* vacant O site near the amorphous Al$_2$O$_3$/monolayer WSe$_2$ interface, a-Al$_2$O$_3$ side, 2.1 Å from interface 2, site with 3 Al nearest neighbors: HSE06+D3(BJ) (remark: one site in one model) net spin magnetic moment in charge state 0 0.00 Bohr magnetons, R$_{min}$(Al-Al) across the vacancy (charge 0) 2.86 Å
* La on Hf's site near the interface of monoclinic HfO2(001) on amorphous SiO2, interface 2 + 0.9 Å into m-HfO$_2$, 7 oxygen neighbours: HSE06 (remark: one site in one model) net spin magnetic moment in charge state 0 1 Bohr magnetons, shortest bond distance from the La atom, to a neighbouring O, charge state 0 2.166 Å, IAO partial charge on La (charge state 0) 1.15 e, Hirshfeld spin on the main spin-bearing atom, O, q = 0 0.74 Bohr magnetons